{"compound": "Cd2Zr", "space_group": "I4/mmm, no. 139", "system": "+3% (001) biaxial strain, out-of-plane dimension fixed", "method": "GGA-PBEsol", "DOS near EF (about ±0.2 eV) [states/eV per atom]": 0.690, "⟨vF⟩ [10⁵ m/s]": 4.993, "avg. in-plane stress (+ = tension) [GPa]": 5.064}